Simulation summary

Formula  System  Functional  Remark  Result
NH2/α-Al2O3(1-102), hydroxylated (terminal OH: 4.1 nm⁻², bridging OH: 4.1 nm⁻²)  adsorbed without dissociation, 0.82/nm²  RPBE-D3//r²SCAN+rVV10  not checked against measurements  E_ad (negative values indicate attraction to the surface) -1.57 eV
product complex of the gas-phase protolysis Ir(Me-amd)(CO)2 + HCOOH → Ir(HCOO)(CO)2 + HMe-amd  singlet; HMe-amd: N,N'-dimethylacetamidine, Me-amd: N,N'-dimethylacetamidinate  PW6B95-D3(BJ)//ωB97X-D3(BJ)  not checked against measurements  H(298 K) − ΣH(free reactants, 298 K) -83.7 kJ/mol
a free-standing (101) film of 6 cation layers cut from rutile (P42/mnm) GeO2  2×1 cell, with 6 H2O taken up on each face per 46 Å² cell  r²SCAN+rVV10  not checked against measurements  mean effective coordination number CN_eff for cation plane 1 from the top surface and its counterpart from the bottom surface 6.0; mean effective coordination number CN_eff for cation plane 2 from the top surface and its counterpart from the bottom surface 6.0; mean effective coordination number CN_eff for cation plane 3 from the top surface and its counterpart from the bottom surface 6.0
gas-phase reaction WO(CH3O)F3 + CH3OH → WO(CH3O)2F2 + HF  -  transition-state theory with Eckart tunneling on r²SCAN-D4//ωB97X-D3(BJ)  the same calculation in ωB97M-V missed its lab check on rates; overstated, as the saddle lies below the reactants  common logarithm of the high-pressure limiting rate coefficient in cm³ molecule⁻¹ s⁻¹ at 100 °C -13.5; common logarithm of the high-pressure limiting rate coefficient in cm³ molecule⁻¹ s⁻¹ at 200 °C -13.8; common logarithm of the high-pressure limiting rate coefficient in cm³ molecule⁻¹ s⁻¹ at 300 °C -14.0; common logarithm of the high-pressure limiting rate coefficient in cm³ molecule⁻¹ s⁻¹ at 400 °C -14.1
amorphous silicon oxycarbide with 9% C and no H (modelled as Si42C10O64)  reaction Si-C + CH3OH → Si-OCH3 + H-C of one molecule with one Si-C bond, at one 1.93 Å bond picked as typical, with the attacked Si bonded to 2 O and 2 C, and the leaving C to 4 Si at angles of 109°, 113° and 117° to the bond  transition-state theory on r²SCAN+rVV10  not checked against measurements; the glass is a bond-switching model; other bonds change too; may be several orders of magnitude too high; no tunnelling or back reaction  log10(r/s⁻¹) for the per-bond rate r at 25 °C and an equilibrium gas pressure of 1 bar -53.6
the reaction HCO* → CO* + H* on Si-terminated HfSi(210) (axes b < c < a)  -  r²SCAN+rVV10//rev-vdW-DF2  the same calculation in rev-vdW-DF2 missed its lab check  activation barrier relative to the adsorbed reactant 0.68 eV
amorphous gallium-zinc oxide (1:1 Ga:Zn)  Zn atom (bonded to 4 O; 2.94 Å from the defect) at interstitial H (charge +1; as a hydroxyl; nearest metals Ga at 2.4 Å, Ga at 2.5 Å, Ga at 2.6 Å, Zn at 2.9 Å and Zn at 3.1 Å)  DFT-r2SCAN  such values missed their lab check; a learned potential made the glass; includes a lasting rearrangement of the glass  zinc-67 quadrupolar coupling C_Q 13.5 MHz; EFG asymmetry parameter η 0.24
gas-phase formation of GeH3I and SiH3I from GeH4 and SiH2I2 via ligand exchange  -  transition-state theory with Eckart tunneling on ωB97M-V//ωB97X-D3(BJ)  not checked against measurements  log10 of the ratio of reaction rate to collision rate at 100 °C in the high-pressure limit -28.4; log10 of the ratio of reaction rate to collision rate at 200 °C in the high-pressure limit -23.1; log10 of the ratio of reaction rate to collision rate at 300 °C in the high-pressure limit -19.6; log10 of the ratio of reaction rate to collision rate at 400 °C in the high-pressure limit -17.2